Q: What does r2SCAN give for a (100)-oriented Ti₃Mo₃B₄ surface (Amm2)?
A: The surface energy per unit area is 3.5 J/m^2.

Task: estimate the r2SCAN+U result for a (201)-oriented Mg₆ZnMnO₈ surface (P4/mmm).
Answer: surface energy per unit area 1.3 J/m^2

Task: estimate the r2SCAN+U result for a (211)-oriented FeCrTeO₆ surface (P4₂nm) (remark: may be polar).
Answer: surface energy per unit area 1.4 J/m^2

Task: estimate the r2SCAN result for a (011̄2)-oriented V₇W surface (R3̄m).
Answer: surface energy per unit area 2.6 J/m^2